First-principles data

Crystal & Symmetry & Theory & Calculated smallest direct gap [eV] \\
\hline
dimagnesium diborate & P-1 & PBE0@PBE & 7.813 \\
VTaO5 & Pmc21 & DFT (PBE) & 1.796 \\